Computed values

La5CoSn (P4/mmm, no. 123), Rh replacing Co (Rh_Co), 1 out of 4; BEEF-vdW (remark: doubtful: it includes the strain energy of another functional's geometry); substitution energy: -1.3 eV
Ba3Bi2 (P-3m1, no. 164); RPA@r2SCAN (remark: doubtful: it includes the strain energy of another functional's geometry); formation energy: -1.1 eV/atom